melt-quenched amorphous InGaZnO₄ (quench rate 3 K/ps), O atom (bonded to 3 Ga; 3.20 Å from the defect) at an O vacancy (charge 0; the missing O was bonded to 2 In and 1 Zn; nearest metals In at 1.8 Å, In at 1.9 Å, Zn at 2.0 Å, Ga at 3.0 Å and Zn at 3.4 Å) | HSE06 on r2SCAN geometries (remark: such values missed their lab check; a learned potential made the glass) | ¹⁷O quadrupolar coupling constant C_Q 6.25 MHz